1. L12 SnNi3 in Pm-3m, no. 221, +0.8% [001] uniaxial strain: PBEsol (remark: without LO-TO splitting) ω_max(Γ) 262 cm-1
2. Ga2InBP4 in Pm, no. 6: WC (remark: doubtful: it includes the strain energy of another functional's geometry) E_form -0.14 eV per atom
3. niobium gallium carbide (Nb2GaC) in R-3m, no. 166: optB86b-vdW E_form -0.53 eV per atom
4. Sn2CdI4Br2 in C2/m, no. 12: HSE06 electron effective mass m* 0.40 m_e
5. AgLi3Br3I in Cm, no. 8: PBEsol lowest optical phonon frequency at Γ (imaginary shown as negative) 36.54 cm-1, average ε_∞ 3.379, polarization-averaged long-wavelength refractive index 1.838
6. Sc2LaCu in P4mm: PBEsol calculated bandgap energy 0.00 eV
7. PbPd2Mn in Fm-3m, no. 225: PET-OMat-S (machine-learned potential) lowest optical phonon frequency at Γ (imaginary shown as negative) 88.07 cm-1
8. TaWMoN3 in R3: PET-OMat-S (machine-learned potential) (remark: without LO-TO splitting) ω_max(Γ) 544 cm-1
9. Ag2Mg2Ca in I4/mmm, no. 139, ε_biax = +2% in the (100) plane: N12 lowest optical phonon frequency at Γ (imaginary shown as negative) 75.37 cm-1
10. Au4Cs6BrCl in I4/mmm, no. 139: r²SCAN average volume per atom 38.8 Å³ per atom
11. CuCo3NbTa in R3m, no. 160: PBEsol E_form -0.12 eV per atom
12. NbRh3 in Pm-3m: optPBE-vdW E_form -0.54 eV per atom